Simulation summary

Task: estimate the HSE06 result for W-for-Mo substitution in a freestanding 2H-phase MoS2 monolayer.
Answer: ground-state charge for electron chemical potential at midgap 0.00 e and exclusively stable charge state 0.00 e